Calculated properties

trigonal MgHg₂Zn₃Se₆ (P31m) by PET-OMat-S+D3(BJ) (machine-learned potential) → c44 16.81 GPa, Poisson's ratio ν_H in the Hill approximation 0.341, polycrystalline P-wave velocity 3.634 km s⁻¹, polycrystalline shear wave velocity 1.784 km s⁻¹, elastic-constant Debye temperature T_D 203.1 K
Sc2InGaO6 (P-6m2) by MACE-MPA-0 (machine-learned potential) → c44 79.80 GPa, Poisson's ratio ν_H in the Hill approximation 0.329, polycrystalline P-wave velocity 7.048 km s⁻¹, polycrystalline shear wave velocity 3.561 km s⁻¹, elastic-constant Debye temperature T_D 513.4 K